We ran PBEsol ΔSCF on r2SCAN geometries on the H–vacancy complex (H_i–V_O) in zircon-type hafnium silicate (charge +1, atom: Hf with 7 O at 2.02 to 2.27 Å and 1 H at 2.31 Å, 2.3 Å from the defect) (remark: such values missed their lab check, which had only other elements; the H fills the vacancy; the frozen core may make Hf's shifts 10 to 20% too large) and found that its Hf 4f core-level shift relative to the perfect crystal is 0.51 eV.